Computed values

| Formula | Space group | Case | Functional | Remark | Result |
|---|---|---|---|---|---|
| MgCu2Sr4Te2Se2F4 | P-4m2 | - | a search for surface states (r2SCAN) | may differ on a face or cut of like energy | calculated portion of the bandgap spanned by surface states 0.08 eV; calculated intrusion of filled surface bands into the bulk gap 0.00 eV; calculated extent of unoccupied surface states into the band gap 0.08 eV |
| SrZrSb | I4/mmm | - | r2SCAN+rVV10 | - | formation energy per atom -0.83 eV per atom |
| Hf2WSi2 | P4/mbm | - | r2SCAN | - | rigidity modulus 126 GPa; modulus of elasticity 310 GPa |
| ordered In0.5Al0.5P | Pna2_1 | (010)-oriented surface | r2SCAN | - | specific surface energy 0.79 J/m2 |